Calculations on OsLaSi in P4/nmm with r²SCAN yield a mean Bader basin volume (La) of 25.9 Å³, a mean Bader basin volume (Os) of 20.8 Å³ and a mean Bader basin volume (Si) of 18.6 Å³.
Calculations on Ni<sub>9</sub>CoSb<sub>2</sub> in P4/mmm with r²SCAN yield a mean Bader basin volume (Co) of 10.6 Å³, a mean Bader basin volume (Ni) of 11.2 Å³ and a mean Bader basin volume (Sb) of 16.1 Å³.
Calculations on C<sub>4</sub>H<sub>12</sub>N<sub>2</sub>O<sub>10</sub>Se<sub>2</sub>V<sub>2</sub> in P2<sub>1</sub>/c with r²SCAN+rVV10 yield a mean Bader basin volume (N) of 10.1 Å³, a mean Bader basin volume (H) of 4.6 Å³, a mean Bader basin volume (V) of 6.6 Å³, a mean Bader basin volume (C) of 7.8 Å³, a mean Bader basin volume (O) of 14.5 Å³ and a mean Bader basin volume (Se) of 13.6 Å³.
With r²SCAN+rVV10, we obtain for SnPaRb<sub>2</sub>Se<sub>4</sub> in P2/m a mean Bader basin volume (Rb) of 28.8 Å³, a mean Bader basin volume (Pa) of 22.0 Å³, a mean Bader basin volume (Sn) of 24.3 Å³ and a mean Bader basin volume (Se) of 37.5 Å³.
Calculations on intermetallic V6PdAl in No. 200 with r²SCAN yield a mean Bader basin volume (V) of 12.6 Å³, a mean Bader basin volume (Pd) of 20.3 Å³ and a mean Bader basin volume (Al) of 14.8 Å³.
With r²SCAN+rVV10, we obtain for Bi<sub>2</sub>FeLa<sub>4</sub> in I4/mmm a mean Bader basin volume (La) of 25.6 Å³, a mean Bader basin volume (Fe) of 18.9 Å³ and a mean Bader basin volume (Bi) of 48.9 Å³.
With r²SCAN+rVV10, we obtain for C<sub>30</sub>H<sub>40</sub>S<sub>2</sub> in P-1 a mean Bader basin volume (C) of 9.3 Å³, a mean Bader basin volume (H) of 6.8 Å³ and a mean Bader basin volume (S) of 23.7 Å³.
With r²SCAN, we obtain for Mg4Ag3 in R-3 a mean Bader basin volume (Mg) of 7.0 Å³ and a mean Bader basin volume (Ag) of 33.9 Å³.
With r²SCAN, we obtain for MgCu2Au in Pmmn a mean Bader basin volume (Mg) of 5.3 Å³, a mean Bader basin volume (Cu) of 14.5 Å³ and a mean Bader basin volume (Au) of 23.2 Å³.
Calculations on La<sub>2</sub>Ca<sub>2</sub>N<sub>3</sub> in C2/m with r²SCAN yield a mean Bader basin volume (Ca) of 14.9 Å³, a mean Bader basin volume (La) of 27.0 Å³ and a mean Bader basin volume (N) of 19.1 Å³.
Calculations on C16H14Br2S2 in P1 with r²SCAN+rVV10 yield a mean Bader basin volume (C) of 9.6 Å³, a mean Bader basin volume (H) of 6.5 Å³, a mean Bader basin volume (S) of 26.4 Å³ and a mean Bader basin volume (Br) of 34.6 Å³.
With r²SCAN, we obtain for Sc<sub>4</sub>AsSe<sub>3</sub> in Cmmm a mean Bader basin volume (Sc) of 11.4 Å³, a mean Bader basin volume (As) of 29.6 Å³ and a mean Bader basin volume (Se) of 29.5 Å³.
With r²SCAN+rVV10, we obtain for AgGe<sub>4</sub>Te<sub>5</sub> in I4/mmm a mean Bader basin volume (Ag) of 20.2 Å³, a mean Bader basin volume (Ge) of 19.6 Å³ and a mean Bader basin volume (Te) of 31.4 Å³.
Calculations on IrLa<sub>2</sub>Si in Amm2 with r²SCAN yield a mean Bader basin volume (La) of 23.7 Å³, a mean Bader basin volume (Ir) of 29.9 Å³ and a mean Bader basin volume (Si) of 23.8 Å³.
Calculations on PdIr<sub>8</sub> in I4/mmm with r²SCAN yield a mean Bader basin volume (Pd) of 13.2 Å³ and a mean Bader basin volume (Ir) of 14.4 Å³.
With r²SCAN, we obtain for Mn<sub>4</sub>Sb<sub>3</sub> in C2/m a mean Bader basin volume (Mn) of 14.1 Å³ and a mean Bader basin volume (Sb) of 29.7 Å³.